MoSi₁₄PN₃₂ (#1) / r2SCAN meta-GGA / density: 4.48 g/cm³ / energy above competing phases: 461 meV/atom / cohesive energy: 5.22 eV/atom
Ca7CdO8 (P4/mmm) / G₀W₀@r2SCAN, before the exciton / calculated band gap by G0W0, before the exciton: 4.16 eV
Cu₃Al₁₀Se₁₇ (#5) / r2SCAN meta-GGA (remark: the magnetic order is undecided) / largest atomic moment: 0.18 μB / magnetisation: 0.02 T / size of the spin polarisation at Fermi level: 91 % / lead of parallel spins over the best other order: 0.0 meV per magnetic atom
InAl₃Sb₄ (#31) / r2SCAN+rVV10 / net moment: 0.00 μB/atom